formula; case; method; remark; result
a-InGaZnO4 (cooling rate 270 K/ps); "O atom (bonded to 3 In; to 3 In and 1 Zn without the defect; 3.92 Å from the defect) at an O vacancy holding two H (charge 0; as two H on metals; the missing O was bonded to 1 In, 1 Ga and 2 Zn; nearest metals Ga at 1.9 Å, Zn at 2.1 Å, Zn at 3.1 Å, In at 3.3 Å and In at 3.4 Å)"; LAK on r2SCAN geometries; "such values missed their lab check; a learned potential made the glass; includes a lasting rearrangement of the glass"; electric quadrupole coupling constant C_Q of the O-17 nucleus 4.38 MHz
a-InGaO (In:Ga = 3:1); O atom (bonded to 4 In at 2.13 to 2.27 Å), defect-free, quenched sample 4; r2SCAN with semicore states; "such values missed their lab check; a learned potential made the glass"; electric quadrupole coupling constant C_Q of the O-17 nucleus -0.84 MHz
amorphous InGaZnO_x (In/Ga/Zn molar ratio 2/2/1); O atom (bonded to 2 In, 1 Ga and 1 Zn at 1.83 to 2.47 Å), defect-free, quenched sample 8; r2SCAN; "such values missed their lab check; a learned potential made the glass"; "electric quadrupole coupling constant C_Q of the O-17 nucleus 4.13 MHz; asymmetry ηQ of the quadrupole coupling tensor 0.44"
amorphous InGaZnO_x (In/Ga/Zn molar ratio 1/2/1); O atom (bonded to 1 In, 2 Ga and 1 Zn at 1.85 to 2.19 Å), defect-free, quenched sample 2; r2SCAN with semicore states; "such values missed their lab check; a learned potential made the glass; the sign means little, as η is near 1"; electric quadrupole coupling constant C_Q of the O-17 nucleus 3.01 MHz
amorphous InGaZnO_x (In/Ga/Zn molar ratio 2/3/1); O atom (bonded to 2 In, 1 Ga and 1 Zn at 1.95 to 2.26 Å), defect-free, quenched sample 2; LAK on r2SCAN geometries; "such values missed their lab check; a learned potential made the glass"; electric quadrupole coupling constant C_Q of the O-17 nucleus 2.35 MHz
amorphous In-Ga-Zn oxide (In:Ga:Zn = 1:1:4); "O atom (bonded to 4 Zn; to 1 In and 3 Zn without the defect; 3.54 Å from the defect) at an O vacancy (charge 0; the missing O was bonded to 4 Zn; nearest metals Zn at 1.5 Å, Zn at 1.8 Å, Zn at 1.9 Å, Zn at 3.2 Å and Zn at 3.3 Å)"; LAK on r2SCAN geometries; "such values missed their lab check; a learned potential made the glass"; electric quadrupole coupling constant C_Q of the O-17 nucleus -1.54 MHz
amorphous InGaZnO_x (In/Ga/Zn molar ratio 10/1/1); "O atom (bonded to 3 In and 1 Zn; 2.82 Å from the defect) at an O vacancy holding one H (charge +1; as H on metal; the missing O was bonded to 3 In; nearest metals In at 2.1 Å, In at 2.3 Å, In at 2.4 Å, In at 2.9 Å and Zn at 3.2 Å)"; HSE06 on r2SCAN geometries; "such values missed their lab check; a learned potential made the glass"; electric quadrupole coupling constant C_Q of the O-17 nucleus -2.14 MHz
amorphous In-Ga oxide (In:Ga = 1:1); "O atom (bonded to 2 In and 2 Ga; 3.86 Å from the defect) at interstitial H (charge +1; as a hydroxyl; nearest metals In at 2.6 Å, In at 2.7 Å, In at 2.7 Å, In at 3.0 Å and Ga at 3.0 Å)"; r2SCAN; "such values missed their lab check; a learned potential made the glass; includes a lasting rearrangement of the glass"; "electric quadrupole coupling constant C_Q of the O-17 nucleus -2.13 MHz; asymmetry ηQ of the quadrupole coupling tensor 0.30"